Calculated properties

NbMn2S6, O atom occupying a S lattice site (O(S)) (next to 1 Mn and 2 Nb) in a sheet, 1 of 18 replaced by DFT (PBEsol) (remark: doubtful) → total magnetic moment per cell 14.91 μ_B
Pd2CuSn (P4/mmm), Pb substituting for Sn, 12.5% Pb by r2SCAN meta-GGA → mean density of states in a window of roughly ±0.4 eV centred on EF 0.402 states/eV per atom
Cs3PtH5 (P4/mbm), K atom occupying a Cs lattice site (K(Cs)) (14-fold site), 1 of 12 replaced by DD-r2SCANH → computed largest energy gap near the Fermi level 4.265 eV, computed energy gap between occupied and unoccupied states 4.265 eV
In6P4SbAs (C222) by GW (G₀W₀@r2SCAN) → computed energy gap 0.69 eV
YbCuBi (P63mc), (10-10)-oriented surface, t_film = 15.9 Å by HSE06 hybrid DFT → work function φ 3.95 eV
ZrMo2Se4Te2, sheet by r2SCAN meta-GGA → mean density of states in a window of roughly ±0.4 eV centred on EF 0.402 states/eV per atom
NiAs-type aluminium arsenide, Ga atom occupying an Al lattice site (Ga(Al)), 1 of 24 replaced by r2SCAN meta-GGA → mean density of states in a window of roughly ±0.4 eV centred on EF 0.195 states/eV per atom
Mg2Si2P3As (C2), Bi atom occupying an As lattice site (Bi(As)), 1 of 8 replaced by PET-OMAD-S (machine-learned potential) → substitution energy 1.30 eV
La3AuZn2, (110) film, about 8 Å thick by HSE06 hybrid DFT → work function φ 3.10 eV
Ra2SrPtO6 (Fm-3m), (110) surface, 6.1 Å film by r2SCAN meta-GGA → work function φ 3.99 eV
Rb2KCoH6 (Fm-3m), (110)-oriented surface, t_film = 5.9 Å by r2SCAN+rVV10 → valence band maximum below the vacuum level 2.52 eV
Sc5Ru4In (P4/mmm), (101)-oriented surface, t_film = 12.6 Å by DFT (PBEsol) → computed energy gap 0.00 eV
Sr2Pt4CuAl3 (P-4m2), neutral missing Al atom (v(Al)) (4-fold site), 30-atom simulation cell by r2SCAN meta-GGA → mean density of states in a window of roughly ±0.4 eV centred on EF 0.384 states/eV per atom
Sc3As2Se (C2/m) by HSE06 hybrid DFT → mean density of states in a window of roughly ±0.4 eV centred on EF 0.254 states/eV per atom
Li4AlGa3Se8 (I-4m2) by r2SCAN meta-GGA (remark: doubtful) → orientationally averaged effective hole mass (harmonic average) 0.758 m_e
Y2Pd2Cu3 (C2/m), (001) surface, 11.8 Å film by DFT (PBEsol) → work function φ 4.16 eV